First-principles data

rhombohedral B2 Pt3 (space group R-3c), treated as non-magnetic by r²SCAN -> heat of formation -0.2 eV per atom
tetragonal La2 Sb1 Sn1 Te2 (space group P-4m2) by GGA-PBEsol -> bulk resistivity at room temperature 51 μΩ·cm
monoclinic zirconium trichloride (ZrCl3) (space group C2/m), temperature: 600, bands: hse06, doping: 20 by Boltzmann transport at a constant relaxation time (r2SCAN's bands fitted to HSE06's, with spin-orbit coupling) -> thermopower at 600 K for electron doping of 10²⁰ cm⁻³ within the constant scattering time approximation -326 μV/K, inertial (conductivity) effective mass at 600 K with 10²⁰ electrons/cm³ 2.89 m_e, Fermi surface complexity factor at 600 K for an electron concentration of 10²⁰ cm⁻³ 1.0, peak thermoelectric power factor (PF) for electrons at 600 K with a constant relaxation time of 10 fs 16.5 μW/(cm K²), best-axis power factor S²σ at optimal electron doping at 600 K for a relaxation time of 10 fs 30.7 μW/(cm K²), ratio of the maximum n-type power factor along the best axis to the worst-axis power factor at the same carrier concentration and 600 K 8.5
tetragonal Sn1 Te1 Ti1 (space group P4/nmm) by r2SCAN+rVV10 -> theoretical density 7.34 g/cm3, E_compound − E_competing phases 95 meV/atom, cohesion energy 4.12 eV per atom, N(E_F) 0.36 per eV per atom
YSiTe3 (space group R-3) by r2SCAN+rVV10 -> heat of formation -0.9 eV per atom
LuPdAs (space group P-62m) by r²SCAN -> plasmonic figure of merit −ε′/ε″ at 633 nm 0.00, spectral reflectance at 633 nm 48 %, luminous transmittance in daylight (10 nm film) 28 %
rutile SnO2 (space group P42/mnm) by r2SCAN+rVV10 -> calculated Kane energy at the minimum direct band gap 0.00 eV
K2GeCl6 (space group P63mc) by r²SCAN -> optical permittivity ε_opt 2.84, lowest zone-center optical phonon frequency 3 cm-1, frequency of the highest optical mode at the Γ point (LO–TO splitting included) 341 cm-1, average frequency ω_avg of the polar lattice vibrations 80 cm-1
tetragonal Nb3 O16 V1 Y4 (space group P-4) by r2SCAN+rVV10 -> theoretical density 5.37 g/cm3, cohesion energy 7.14 eV per atom
Y2AlGe2 (space group P4/mbm) by r²SCAN -> magnetic moment per atom 0.0 Bohr magnetons per atom
hexagonal B2 O12 Rb3 Ta3 (space group P-62m) by r²SCAN -> highest piezoelectric coupling k² for thickness-longitudinal vibration 0.3 %, maximum longitudinal piezoelectric coefficient d_33 2.0 pC/N, maximum longitudinal piezoelectric stress coefficient 0.43 C/m2, max. clamped-film piezoelectric constant e31,f 0.59 C/m2, piezoelectric voltage coefficient g_33 along the direction of its maximum 11.7 mV m/N, highest thin-film figure of merit for energy harvesting (e31,f²/ε) 2.0 GPa
tetragonal calcium hydride iodide (CaHI) (space group P4/nmm) by HSE06+D3 -> heat of formation -1.3 eV per atom
orthorhombic Hg1 Mg2 Sr1 (space group Cmcm) by r²SCAN -> solar-weighted absorptance of a planar surface 33 %, plasmonic figure of merit −ε′/ε″ at 300 nm 1.15, spectral reflectance at 300 nm 58 %, luminous transmittance in daylight (10 nm film) 22 %
rhombohedral Mg2 P2 Se6 (space group R-3) by HSE -> calculated electronic band gap 3.0 eV
orthorhombic Ca3 N4 U1 (space group Cmmm) by r2SCAN+rVV10 -> heat of formation -1.5 eV per atom
Ca2PCl (space group R-3m) by r2SCAN+rVV10 with independent particles and HSE06's gap, at 589 nm -> optical birefringence at λ = 589 nm (provided ħω is below the direct bandgap) 0.128, refractive index at 589 nm (for photon energies below the direct gap) 2.50